First-principles data

With DFT (r2SCAN), we obtain for NbN in Pm-3m (in the NbO lattice) (remark: without LO-TO splitting) an ω_max(Γ) of 535 cm⁻¹.

Calculations on Sn₃ZrSSe₇ in P3m1 with PET-OMat-S+D3(BJ) (machine-learned potential) (remark: without LO-TO splitting) yield an ω_max(Γ) of 306 cm⁻¹.

Calculations on AlGa₂BAs₄ in P3m1 with PET-OMat-S (machine-learned potential) yield a B0 of 71 GPa.

Calculations on ZrHfBa₂O₆ in P4/mmm (-1.6% (001) biaxial strain) with DFT (r2SCAN) (remark: without LO-TO splitting) yield an ω_max(Γ) of 841 cm⁻¹.